C adatom on the Al-terminated (100) surface of NiAl; rev-vdW-DF2; d(C_ads–Al_surf), shortest 2.02 Å; d(C_ads–Ni_surf), shortest 2.21 Å
α-quartz germania [P3$_1$21], Al-on-Ge substitution paired with a F-on-O substitution, charge -1, spin 1/2, about C1 symmetry, nucleus: O with 2 Ge at 1.73 to 1.76 Å, 3.29 Å from the atom with the most spin; hybrid DFT (HSE06) (remark: this charge is never the stable one); ¹⁷O A$_{iso}$ -12.4 MHz; ¹⁷O anisotropic HFCC A$_{aniso}$ (A∥ = A$_{iso}$ + 2A_aniso) -0.83 MHz; electric quadrupole interaction constant eQV_zz/h of O-17 -7.57 MHz; η$_{EFG}$ 0.57; spin-up minus spin-down electron count in the atom's Voronoi cell 0.014 electrons; s-projected spin magnetization within the atom's PAW sphere 0.001 electrons
amorphous In-Ga oxide (In:Ga = 2:1), Ga atom (neighbours O at 1.88, 1.91, 1.96 and 2.21 Å; H at 1.56 Å; nearest metal Ga at 2.79 Å; 1.56 Å from the defect) at interstitial H (charge -1; as H on metal; nearest metals Ga at 1.6 Å, In at 2.1 Å, Ga at 3.0 Å, Ga at 3.1 Å and Ga at 3.4 Å); LAK on r2SCAN geometries (remark: such values missed their lab check; a learned potential made the glass; usually not the lowest form at this charge); gallium-71 quadrupolar coupling C_Q 12.6 MHz; quadrupolar asymmetry 0.68
alpha-Al2O3 [R-3c], Au on Al's site, net spin 2 μB at charge 0 and 1 μB at charge -1; DD-r2SCAN (remark: such values missed their lab check); ΔE$_{rel}$ at q = 0, initial geometry q = -1 1.46 eV; Huang–Rhys factor S for relaxation in charge state 0 from the geometry of charge state -1 34; effective vibrational quantum ħΩ at charge 0 along the generalized coordinate Q between charge states 0 and -1 35 meV; ΔE$_{rel}$ at q = -1, initial geometry q = 0 1.54 eV; Huang–Rhys factor S for relaxation in charge state -1 from the geometry of charge state 0 38; effective vibrational quantum ħΩ at charge -1 along the generalized coordinate Q between charge states 0 and -1 33 meV